Computed values

Formula & Space group & System & Method & Remark & Result \\
\hline
Ta3NbAl4 & Pm & - & r²SCAN & - & softest optical mode frequency at q = 0 (negative if unstable) 87.53 cm-1 \\
C1 Ge3 Sn2 V2 & Pmm2 & - & PET-OMat-S (machine-learned potential) & without LO-TO splitting & top zone-centre optical mode 610 cm-1 \\
Ga3 In1 P2 Sb2 & P3m1 & ε$_{biax}$ = -1.5% in the (0001) plane & rMS-RPBEl & - & calculated band gap 0.00 eV \\
Cd2HgZnSe4 & Cm & - & HSE06 & - & atomic volume 27.5 Å^3/atom \\
MgSbS2Cl & C2/m & - & PET-OMAD-S (machine-learned potential) & - & arithmetic mean of the Voigt and Reuss shear moduli 23.63 GPa; Young's modulus (Voigt–Reuss–Hill average) 58.15 GPa; highest Γ-point phonon frequency of the simulation cell 349.4 cm-1; Hill-averaged Poisson ratio 0.230; longitudinal wave speed c$_{L}$ in a polycrystal 4.252 km/s; v$_{t}$ (polycrystal) 2.516 km/s \\
Ge2 Ir2 La1 Mg1 & P$\bar{3}$m1 & - & GGA-PBEsol & - & atomic volume 18.4 Å^3/atom \\
Al4 Fe1 Ni3 & P4/mmm & ε$_{biax}$ = +2.4% in the (100) plane & PET-OMAD-S (machine-learned potential) & without LO-TO splitting & top zone-centre optical mode 364 cm-1 \\
In1 Ni2 Ta1 & Fm$\bar{3}$m & - & LDA & - & near-Fermi-level density of states (DOS, window half-width ≈ 0.2 eV) 0.550 states/eV per atom; avg. Fermi velocity v$_{F}$ 3.674 10⁵ m/s \\
Cl1 Li1 Se1 Zn1 & R3m & - & RPA@r²SCAN & - & E$_{form}$ -1.41 eV atom⁻¹ \\
Ni3 Si2 Sr1 & P6/mmm & - & GGA-PBEsol & - & near-Fermi-level density of states (DOS, window half-width ≈ 0.2 eV) 0.675 states/eV per atom; arithmetic mean of the Voigt and Reuss shear moduli 63.58 GPa; Young's modulus (Voigt–Reuss–Hill average) 163.9 GPa; C11 180.5 GPa; C12 73.53 GPa; C13 111.8 GPa \\
CaZrP2O8 & C2/m & - & MACE-MPA-0+D3(BJ) (machine-learned potential) & - & atomic volume 13.3 Å^3/atom \\
GeSi7C8 & F-43m & - & r²SCAN & - & atomic volume 10.5 Å^3/atom \\
B2 Ga1 P3 & P3m1 & ε$_{biax}$ = +0.8% in the (0001) plane & r²SCAN & - & E$_{strain}$ 1.647 meV atom⁻¹; ⟨σ$_{∥}$⟩ (tension positive) 2.365 GPa \\
NaAg4Br5 & I4/mmm & -0.8% biaxial strain in the (001) plane & SCAN & - & calculated band gap 1.30 eV \\
Br4 Cl2 Na1 Rb1 Te1 & C2 & - & GGA-PBEsol & - & atomic volume 36.3 Å^3/atom \\
Cl4 Li3 Na1 & Imm2 & - & AM05 & doubtful: it includes the strain energy of another functional's geometry & E$_{mix}$ (ref. LiCl and NaCl, both P63/mmc) 20.28 meV atom⁻¹ \\
Pt4 Ti1 & I4/m & - & GGA-PBEsol & - & B$_{0}$ 263 GPa \\
Al2 Y1 & P6/mmm & - & r²SCAN & without LO-TO splitting & top zone-centre optical mode 373 cm-1 \\
Cd2 Cu2 Ge1 Si1 & P$\bar{6}$m2 & - & GGA-PBEsol & - & E$_{form}$ 0.19 eV atom⁻¹ \\
Ag1 Br6 Ti1 & P$\bar{1}$ & - & GGA-PBEsol & - & softest optical mode frequency at q = 0 (negative if unstable) 46.58 cm-1 \\
Ba3 O9 Sc4 & R$\bar{3}$ & - & GGA-PBEsol & - & E$_{form}$ -3.36 eV atom⁻¹ \\
Nb1 Sb1 Zr1 & I4/mmm & ε$_{biax}$ = -2% in the (100) plane & PET-MAD-S 1.6 (machine-learned potential) & - & softest optical mode frequency at q = 0 (negative if unstable) 75.03 cm-1 \\
Al3 In2 Rh1 Y3 & P$\bar{6}$2m & - & SevenNet-l3i5 (machine-learned potential) & - & E$_{form}$ -0.67 eV atom⁻¹ \\
VCu & Pm-3m & on the lattice of VRu & HISS & without LO-TO splitting & top zone-centre optical mode 229 cm-1 \\